Simulation summary

| Formula | Space group | Case | Theory | Remark | Result |
|---|---|---|---|---|---|
| ferroelectric orthorhombic HfO2 | - | W_Hf center, spin magnetic moments of 1 and 0 μB in charge states -5 and -6, respectively | r2SCAN | one charge is never the lowest (negative U); the same atoms are lower as another defect; an unsure charge correction; one charge would lose its carrier to a band; such values missed their lab check | emission FWHM at 0 K for hole capture in charge state -6 0.41 eV |
| Mn substituting for Sc at the coincidence interface of Al3Sc(111) with Ti-terminated TiN(111) | - | one solute atom per 0.87 nm², matched at 1:4 surface cells, rotated by 0°, TiN strained by -3.4% and -3.4% | r2SCAN | not checked against measurements; an idealized interface, with no sites tried inside the TiN | min E_seg vs. substitutional solute in bulk Al3Sc (E_seg < 0: segregation favored) -0.88 eV |
| PdSi | Pnma | free-standing 1.38 nm thick (010) film, 8 atomic layers thick, [100] transport direction, T = 300 K | RPBE on rescaled r²SCAN geometries | not checked against measurements | ballistic conductance per unit width G/W 8.44 G₀/nm; ballistic conductance per unit area 0.469 ×10¹⁵ S/m²; ballistic conductance per unit area relative to bulk 0.807; bulk-normalized conductivity (CRTA, same τ as bulk) 0.507 |
| Mg substituting for Co at the coincidence interface of Si-terminated CoSi2(111) with Ru(0001) | - | area per solute 0.86 nm², surface cell ratio 7:13, relative rotation 5.2°, residual Ru strain 2% / 2% | r2SCAN | this method missed its lab check; an idealized interface, with no sites tried inside the Ru; the conductor would break within itself first | Rice-Wang ΔW_sep per solute, solute retained on the cleaved Ru surface (< 0 embrittling) -0.26 eV; change in work of separation per unit area (solute on the Ru fracture surface) -0.05 J m⁻² |
| amorphous InGaO_x (In/Ga = 1/2) | - | O atom (bonded to 2 In and 2 Ga; to 1 In and 2 Ga without the defect; 2.00 Å from the defect) at an O vacancy with one H 3.6 Å away (charge -1; as H on metal; the missing O was bonded to 1 In and 2 Ga; the metals nearest to the vacant site are In at 1.5 Å, Ga at 1.7 Å, In at 2.5 Å, Ga at 3.0 Å and Ga at 3.3 Å) | r2SCAN | not checked against measurements; a learned potential made the glass; metals trap two of the electrons, and in HSE06 such forms are almost never as stable as charge +1; without the cell's charged background, about 0.2 eV higher per unit of positive charge; with the core hole its sign may differ | initial-state O 1s core-level shift (CLS) from the mean O binding energy in the defect-free film 0.23 eV; initial-state O 1s core-level binding energy shift relative to the same atom in the defect-free structure 0.46 eV |
| first transition state in the aqueous cleavage of the Si-O bond of SiF3-OH by H2PO4⁻ | - | 3 further explicit waters, etchant at 1 mol/L, associative path; at this point: Si-O forms | B3LYP-D4/C-PCM | - | Si–O_LG distance (LG: leaving group) 1.589 angstrom; imag. freq. (abs. value) 71 cm-1; bond-forming Si–O distance 2.580 angstrom; angle between the incoming and leaving groups at the reaction center 83 degrees |
| wurtzite BeO | P63mc | N migration by the interstitial mechanism, path: the lowest for long-range travel, charge -1 | PBEsol | not checked against measurements | diffusion energy barrier 1.61 eV; activation volume for migration (positive when the barrier increases with pressure) 0.1 Å³; strain derivative of the migration barrier for biaxial strain in the (001) plane (tensile positive) -114 meV/%; minimum strain derivative of the migration barrier over orientations, uniaxial stress along [100] (tensile strain positive) -102 meV/%; highest change in migration barrier per unit tensile strain over all orientations, uniaxial stress along [100] 78 meV/% |
| NF3 adsorbed on Ge(100)-(2×1), with one OH and one H on each dimer, and every OH on the same side of the row | - | coverage 0.78 per nm², intact | r²SCAN+rVV10 | at best metastable, as a reacted form is lower in r2SCAN+rVV10 | slab deformation energy 0.01 eV; adsorbate deformation energy 0.00 eV; interaction energy of the deformed adsorbate and surface -0.27 eV; nonlocal dispersion contribution to the adsorption energy -0.16 eV; ΔZPE_ads 0.02 eV; highest adsorbate harmonic frequency 1029 cm-1 |
| reaction Rh(CH2CHCHCH2)(Cp)* → Rh(CH2CHCHCH)(Cp)* + H* on Rh(100) | - | - | rev-vdW-DF2 | this method missed its lab check; it probably has a faster way to split | TS energy vs. gas-phase reactant -3.28 eV |
| fluorinated wurtzite ZnO (10-10) surface with an F coverage of 11.9 nm⁻² | - | ligand transfer F* + CF3COOH → CF3COO* + HF, which hands CF3COO to a top Zn atom (originally bonded to 4 F and 1 O), in-plane supercell area: 1.34 nm2 | transition-state theory on HSE06-D3(BJ)//r²SCAN+rVV10 | r2SCAN+rVV10 missed its lab check on barriers; a lower path may exist; the barrier may be largely the molecule's release from another site; the products lie above the transition state; the saddle may be that of another motion; the surface is metastable, as it has a lower form | log10 r (r in s⁻¹ per free site) from the gas phase at 1 Torr, 150 °C 2.3; log10 r (r in s⁻¹ per free site) from the gas phase at 1 Torr, 250 °C 1.8; log10 r (r in s⁻¹ per free site) from the gas phase at 1 Torr, 350 °C 1.4; log10 of the rate constant (s⁻¹) from the adsorbed state at 150 °C 5.4; log10 of the rate constant (s⁻¹) from the adsorbed state at 250 °C 6.8; log10 of the rate constant (s⁻¹) from the adsorbed state at 350 °C 7.7 |
| NTi | Fm-3m | free-standing 1.26 nm diameter [111] nanowire, 96 atoms/cell, cell formula Ti48N48, 300 K, I ∥ wire axis | RPBE on rescaled r²SCAN geometries | not checked against measurements | ballistic-limit conductance (chemical potential shift Δμ = -0.2 eV) 4.89 G₀; ballistic-limit conductance (chemical potential shift Δμ = -0.1 eV) 4.96 G₀; ballistic-limit conductance (chemical potential shift Δμ = +0.1 eV) 5.19 G₀; ballistic-limit conductance (chemical potential shift Δμ = +0.2 eV) 5.84 G₀ |
| SrTiO3 perovskite (2 Er_Ti + 1 O vacancy per 8 f.u.) | - | most stable configuration found, fully relaxed cell, P1 symmetry | r²SCAN+rVV10 | not checked against measurements | Δr_max(O) from the ideal site 0.70 angstrom |
| amorphous InGaO_x (In/Ga = 1/5) | - | O atom (bonded to 3 Ga; 2.45 Å from the defect) at an O vacancy with two H 4.0 and 5.8 Å away (charge +2; as one H on metal and a hydroxyl; the missing O was bonded to 3 Ga; the metals nearest to the vacant site are Ga at 2.1 Å, Ga at 2.2 Å, Ga at 2.6 Å, Ga at 2.8 Å and Ga at 3.0 Å) | r2SCAN | not checked against measurements; a learned potential made the glass; includes a lasting rearrangement of the glass; without the cell's charged background, about 0.2 eV higher per unit of positive charge; with the core hole its sign may differ | initial-state O 1s core-level shift (CLS) from the mean O binding energy in the defect-free film 0.40 eV; initial-state O 1s core-level binding energy shift relative to the same atom in the defect-free structure 0.08 eV |
| Si(100)-(2×1), with one H on each dimer atom | - | reaction Si-H* + VOCl3 → Si-VOCl2* + HCl (ligand exchange on a hydrogen-ended surface), 1.18 nm² cell | RPBE//r²SCAN+rVV10 | not checked against measurements | barrier height referenced to the adsorbed state 1.64 eV; E_TS relative to separated reactants 1.95 eV; reverse barrier from the adsorbed products 0.11 eV |
| the aqueous cleavage of the Sc-O bond of ScCl2(H2O)-OSc(OH)2(H2O) (a cluster model of Sc2O3) by HF2⁻ | - | 3 further explicit waters, etchant at 1 mol/L, a path on which the metal first binds the new group | ωB97M-V/C-PCM//B3LYP-D4 | this method missed its lab check; includes the metal's uptake of water; the metal may hold too few waters; forms with a further bridge, which can be much lower, were left out | G_rel of intermediate 3 (bond intact, new non-H2O ligand on metal, zero at separated reactants, 25 °C) -177.1 kJ/mol; G(TS4) − G(separated reactants) for Sc-O cleavage at 25 °C -152.7 kJ/mol; free energy of the product complex with respect to the isolated reactants at 25 °C -188.2 kJ/mol |
| AlN in the NaCl (B1) structure containing 8.33% gallium and 8.33% gadolinium on the metal sites | - | stress-free, Al40Ga4Gd4N48 SQS supercell, one configuration | r²SCAN+rVV10 | - | effective coordination number (ECN) of N 5.6; average bond length of N 2.058 angstrom |